Simulation summary

crystal & space group & case & functional & mean density of states in a window of roughly ±0.2 eV centred on E$_{F}$ [states/eV per atom] \\
\hline
(010) Sc$_{5}$GeS$_{5}$ surface & C2/m, No. 12 & t$_{film}$ = 7.8 Å & HSE06 hybrid DFT & 0.273 \\